Computed values

PBEsol run on gamma-SiGe2N4 (remark: doubtful) finished: Ge3N4–Si3N4 mixing energy (Fd-3m endmembers as reference) = 82.85 meV per atom
revPBE run on Si5GeN8 (R-3m) (remark: doubtful: it includes the strain energy of another functional's geometry) finished: Ge3N4–Si3N4 mixing energy (Fd-3m endmembers as reference) = 39.51 meV per atom